Calculated properties

r²SCAN, against HSE06's band edges gives a F interstitial defect (F<sub>i</sub>) in BeGeN<sub>2</sub> (Pna2<sub>1</sub>, no. 33) a donor ionization energy of 3.53 eV, an acceptor CTL w.r.t. VBM of 1.88 eV and a deepest defect level measured from the nearest band edge of 1.88 eV.